First-principles data

According to PBEsol, the (101) surface of Zn2GeTe4 (I-42m) (10.6 Å film) has an electron affinity of 4.31 eV. According to r2SCAN, neutral antisite yttrium on the magnesium sublattice (Y_Mg) in monoclinic Mg₂Y₃Au₃Zn (#8) (27-atom simulation cell, with respect to the elemental phases) has a formation energy of 0.43 eV.